Computed values

Measurements on unstrained AlN (P63mc) find an electronic permittivity of 4.6. Measurements on unstrained AlN (wurtzite, P63mc) find a refractive index of 2.25 (at 400 nm).
Task: estimate the DFT-PBEsol result for layered hexagonal AlN in P63/mmc (-1.2% uniaxial strain along [0001]).
Answer: mean electronic relative permittivity 4.654, long-wavelength refractive index (mean over directions) 2.157 and birefringence (extraordinary less ordinary index) 0.092

Experiment gives BaSe (Fm-3m) an electronic permittivity of 4.97 (rock-salt) and a refractive index of 2.268 (B1, at 589 nm).
Task: estimate the DFT-PBEsol result for rock salt BaSe in Fm-3m, No. 225.
Answer: mean electronic relative permittivity 5.577, long-wavelength refractive index (mean over directions) 2.361 and birefringence (extraordinary less ordinary index) 0.000

Q: What does DFT-PBE give for ordered Ge0.25Si0.75C in P3m1, No. 156?
A: The mean electronic relative permittivity is 7.263.

Task: estimate the DFT-PBE result for ordered Mg0.25Zn0.75O in P3m1, No. 156 (-1% uniaxial strain along [0001]) (remark: doubtful).
Answer: mean electronic relative permittivity 4.415